crystal  symmetry  system  theory  remark  result
KBaSb  P6̄2m, hexagonal  -  N12  -  B_0 21 GPa
UAs  Fm3̄m, cubic  -  PBEsol  -  E − E(Pm3̄m) -106.1 meV per atom; Voigt-Reuss-Hill Poisson ratio ν_VRH 0.334
Zn₄Sn₂Te₃Se₃  C2/m, monoclinic  -  r2SCAN  doubtful: the gap is so narrow that the bands may be crossed or inverted  theoretical direct gap E_g,dir 0.413 eV
Rb₂TeCl₄Br₂  I4/mmm, tetragonal  -  PET-OMat-S+D3(BJ) (machine-learned potential)  -  heat of formation -1.5 eV per atom
Sn₂S₃Te  P3m1, trigonal  -3% uniaxial strain along [1-100]  LDA  -  theoretical band gap 0.0 eV
RbNa₂P  R3m, rhombohedral  -  HSE06  -  heat of formation -0.3 eV per atom
InSbSe₂  R3̄m, rhombohedral  -  PBEsol  -  B_0 46 GPa
TiCrSb  Pnma, orthorhombic  on the lattice of ZrCrSb  HSE06  doubtful  theoretical band gap 0.0 eV